the aqueous equilibrium [Pb(H2O)6]²⁺ + C3H3N2⁻ ⇌ [Pb(C3H4N2)(OH)(H2O)2]⁺ + 3 H2O, ligand, in any protonation state: imidazole by ωB97M-V/C-PCM//B3LYP-D4 with no outer waters (remark: the same calculation in ωB97M-V/SMD missed its lab check) -> log stability constant (log₁₀ K) at 25 °C 19.5
formation of [In(C2H3N3)(H2O)5]³⁺ from [In(H2O)6]³⁺ and C2H3N3 in water with loss of H2O, ligand, in any protonation state: 1,2,4-triazole by ωB97M-V/C-PCM//B3LYP-D4 with no outer waters (remark: the same calculation in ωB97M-V/SMD missed its lab check) -> log stability constant (log₁₀ K) at 25 °C 5.0
the aqueous equilibrium [Ga(H2O)6]³⁺ + P2O7⁴⁻ ⇌ [Ga(HP2O7)(OH)(H2O)3]⁻ + 2 H2O, ligand, in any protonation state: pyrophosphate by ωB97M-V/SMD//B3LYP-D4 with 12 explicit outer waters (remark: this method missed its lab check; the method's mean absolute error on like measurements is 1.8 log units) -> log stability constant (log₁₀ K) at 25 °C 15.3, Δ_rG° at 25 °C -87.4 kJ mol⁻¹
complexation reaction [CoF2(H2O)4] + F⁻ ⇌ [CoF3(H2O)3]⁻ + H2O in aqueous solution by PBE0-D3(BJ)/SMD//B3LYP-D4 with 12 explicit outer waters (remark: the same calculation in ωB97M-V/SMD missed its lab check; the method's mean absolute error on like measurements is 2.2 log units) -> log stability constant (log₁₀ K) at 25 °C 1.5
the aqueous equilibrium [Fe(H2O)6]²⁺ + C3H4N2 ⇌ [Fe(C3H4N2)(H2O)5]²⁺ + H2O, ligand, in any protonation state: imidazole by r²SCAN-D4/SMD//B3LYP-D4 with no outer waters (remark: the same calculation in ωB97M-V/SMD missed its lab check; the method's mean absolute error on like measurements is 8.8 log units) -> log stability constant (log₁₀ K) at 25 °C 2.8
aqueous equilibrium [Ti(H2O)7]⁴⁺ + F⁻ ⇌ [TiF(H2O)5]³⁺ + 2 H2O by r²SCAN-D4/SMD//B3LYP-D4 with 12 explicit outer waters (remark: the same calculation in ωB97M-V/SMD missed its lab check; the method's mean absolute error on like measurements is 1.9 log units) -> log stability constant (log₁₀ K) at 25 °C 16.0
aqueous equilibrium [Ce(H2O)9]⁴⁺ + F⁻ ⇌ [CeF(H2O)7]³⁺ + 2 H2O by PBE0-D3(BJ)/SMD//B3LYP-D4 with no outer waters (remark: the same calculation in ωB97M-V/SMD missed its lab check; the method's mean absolute error on like measurements is 8.8 log units) -> log stability constant (log₁₀ K) at 25 °C 29.5
the aqueous equilibrium [Cu(H2O)4]⁺ + C7H5N2⁻ ⇌ [Cu(C7H6N2)(OH)] + 3 H2O, ligand, in any protonation state: benzimidazole by ωB97M-V/C-PCM//B3LYP-D4 with no outer waters (remark: the same calculation in ωB97M-V/SMD missed its lab check) -> log stability constant (log₁₀ K) at 25 °C 16.2
formation of [Ru(C8H5O4)(OH)(H2O)4]⁺ and H2O from [Ru(H2O)6]³⁺ and C8H4O4²⁻ in aqueous solution, ligand, in any protonation state: phthalate by PBE0-D3(BJ)/SMD//B3LYP-D4 with 12 explicit outer waters (remark: the same calculation in ωB97M-V/SMD missed its lab check; the method's mean absolute error on like measurements is 2.2 log units) -> log stability constant (log₁₀ K) at 25 °C 8.6
reaction [Zn(H2O)6]²⁺ + C5H5N ⇌ [Zn(C5H5N)(H2O)5]²⁺ + H2O in aqueous solution, ligand, in any protonation state: pyridine by PBE0-D3(BJ)/SMD//B3LYP-D4 with no outer waters (remark: the same calculation in ωB97M-V/SMD missed its lab check; the method's mean absolute error on like measurements is 8.8 log units) -> log stability constant (log₁₀ K) at 25 °C 2.3
aqueous equilibrium [Y(H2O)8]³⁺ + C6H5O7³⁻ ⇌ [Y(C6H5O7)(H2O)5] + 3 H2O, ligand, in any protonation state: citrate by r²SCAN-D4/SMD//B3LYP-D4 with 12 explicit outer waters (remark: the same calculation in ωB97M-V/SMD missed its lab check; the method's mean absolute error on like measurements is 1.9 log units) -> log stability constant (log₁₀ K) at 25 °C 14.8
stepwise complex formation [CdF3(H2O)3]⁻ + F⁻ ⇌ [CdF4(H2O)2]²⁻ + H2O in water by PBE0-D3(BJ)/SMD//B3LYP-D4 with 12 explicit outer waters (remark: the same calculation in ωB97M-V/SMD missed its lab check; the method's mean absolute error on like measurements is 2.2 log units) -> log stability constant (log₁₀ K) at 25 °C -3.7
reaction [Pb(H2O)6]²⁺ + NH2OH ⇌ [Pb(NH2OH)(H2O)5]²⁺ + H2O in aqueous solution, ligand, in any protonation state: hydroxylamine by r²SCAN-D4/SMD//B3LYP-D4 with no outer waters (remark: the same calculation in ωB97M-V/SMD missed its lab check; the method's mean absolute error on like measurements is 8.8 log units) -> log stability constant (log₁₀ K) at 25 °C 1.6
stepwise complex formation [SnCl5(H2O)]⁻ + Cl⁻ ⇌ [SnCl6]²⁻ + H2O in water by DLPNO-CCSD(T)/CBS//B3LYP-D4 plus ωB97M-V/SMD solvation with no outer waters (remark: the same calculation in ωB97M-V/SMD missed its lab check; the method's mean absolute error on like measurements is 9.5 log units) -> log stability constant (log₁₀ K) at 25 °C 5.9
ligand exchange in water ([Fe(CN)(H2O)5]⁺ + CN⁻ ⇄ [Fe(CN)2(H2O)4] + H2O), ligand, in any protonation state: cyanide by PBE0-D3(BJ)/SMD//B3LYP-D4 with 12 explicit outer waters (remark: the same calculation in ωB97M-V/SMD missed its lab check; the method's mean absolute error on like measurements is 2.2 log units) -> log stability constant (log₁₀ K) at 25 °C 6.1
binding of the H2PO4⁻ anion to [Ru(H2PO4)(H2O)5]²⁺ yielding [Ru(H2PO4)2(H2O)4]⁺ + H2O in water, ligand, in any protonation state: phosphate by r²SCAN-D4/SMD//B3LYP-D4 with 12 explicit outer waters (remark: the same calculation in ωB97M-V/SMD missed its lab check; the method's mean absolute error on like measurements is 1.9 log units) -> log stability constant (log₁₀ K) at 25 °C 2.0
displacement of 2 H2O from aqueous [Co(H2O)6]³⁺ by one C4H4O6²⁻ ion to form [Co(C4H4O6)(H2O)4]⁺, ligand, in any protonation state: L-tartrate by r²SCAN-D4/SMD//B3LYP-D4 with 12 explicit outer waters (remark: the same calculation in ωB97M-V/SMD missed its lab check; the method's mean absolute error on like measurements is 1.9 log units) -> log stability constant (log₁₀ K) at 25 °C 14.1
anation of [BiCl2(H2O)6]⁺ by Cl⁻ to form [BiCl3(H2O)3] + 3 H2O in aqueous medium by ωB97M-V/SMD//B3LYP-D4 with no outer waters (remark: this method missed its lab check; the method's mean absolute error on like measurements is 8.1 log units) -> log stability constant (log₁₀ K) at 25 °C 10.5, Δ_rG° at 25 °C -60.0 kJ mol⁻¹
reaction [Zn(H2O)6]²⁺ + C7H6N2 ⇌ [Zn(C7H6N2)(H2O)5]²⁺ + H2O in aqueous solution, ligand, in any protonation state: benzimidazole by r²SCAN-D4/SMD//B3LYP-D4 with 12 explicit outer waters (remark: the same calculation in ωB97M-V/SMD missed its lab check; the method's mean absolute error on like measurements is 1.9 log units) -> log stability constant (log₁₀ K) at 25 °C 4.8
aqueous F⁻ association ([LaF3(H2O)5] + F⁻ = [LaF4(H2O)3]⁻ + 2 H2O) by r²SCAN-D4/SMD//B3LYP-D4 with no outer waters (remark: the same calculation in ωB97M-V/SMD missed its lab check; the method's mean absolute error on like measurements is 8.8 log units) -> log stability constant (log₁₀ K) at 25 °C 12.2
binding of the H3SiO4⁻ anion to [Zn(H2O)6]²⁺ yielding [Zn(H3SiO4)(H2O)5]⁺ + H2O in water, ligand, in any protonation state: silicate by ωB97M-V/SMD//B3LYP-D4 with no outer waters (remark: this method missed its lab check; the method's mean absolute error on like measurements is 8.1 log units) -> log stability constant (log₁₀ K) at 25 °C 9.4, Δ_rG° at 25 °C -53.5 kJ mol⁻¹
formation of the neutral aqueous complex [AuI(H2O)] from [Au(H2O)2]⁺ and I⁻ with release of H2O by PBE0-D3(BJ)/SMD//B3LYP-D4 with 12 explicit outer waters (remark: the same calculation in ωB97M-V/SMD missed its lab check; the method's mean absolute error on like measurements is 2.2 log units) -> log stability constant (log₁₀ K) at 25 °C 10.8
binding of the HO2⁻ anion to [Y(HO2)(H2O)6]²⁺ yielding [Y(HO2)2(H2O)5]⁺ + H2O in water, ligand, in any protonation state: peroxide by PBE0-D3(BJ)/SMD//B3LYP-D4 with 12 explicit outer waters (remark: the same calculation in ωB97M-V/SMD missed its lab check; the method's mean absolute error on like measurements is 2.2 log units) -> log stability constant (log₁₀ K) at 25 °C 4.1
displacement of 4 H2O from [Ni(H2O)6]²⁺(aq) by C6H15NO3(aq) to form [Ni(C6H15NO3)(H2O)2]²⁺(aq), ligand, in any protonation state: triethanolamine by r²SCAN-D4/SMD//B3LYP-D4 with no outer waters (remark: the same calculation in ωB97M-V/SMD missed its lab check; the method's mean absolute error on like measurements is 8.8 log units) -> log stability constant (log₁₀ K) at 25 °C 10.8